Simulation summary

compound & system & method & remark & energy asymmetry between the polar states, E(P$_{up}$) − E(P$_{down}$) [J/m²] \\
\hline
shorted metal-ferroelectric-metal structure of Pca2_1 Hf$_{0.5}$Zr$_{0.5}$O$_2$(001) with Ti-terminated TiN(111) as top and bottom electrodes & 8 cation planes thick, ordered alloy, rock-salt TiN strained to fit the film, abrupt single-domain model, polarization counted from cubic fluorite, with 1 O removed for each outermost cation at its top interface & LDA on r2SCAN+rVV10 geometries & not checked against measurements; an energy is sensitive to spin & 0.05 \\